DFT results

crystal, space group, method, result
Pd5Ag4, #139, PBEsol, D(E) averaged from about 0.4 eV below to about 0.4 eV above E_F 0.698 states/eV per atom; Voigt–Reuss–Hill shear modulus 54.24 GPa; Hill-averaged Young's modulus 146.5 GPa; elastic stiffness c11 252.2 GPa; elastic stiffness c12 94.87 GPa; elastic stiffness c13 142.1 GPa
Ca3Mg3Ag5Au, #8, r²SCAN, D(E) averaged from about 0.4 eV below to about 0.4 eV above E_F 0.445 states/eV per atom; highest Γ-point phonon frequency of the simulation cell 251.8 cm^-1; mixing enthalpy with respect to R-3m CaMgAu2 and R-3m CaMgAg2 -5.748 meV/atom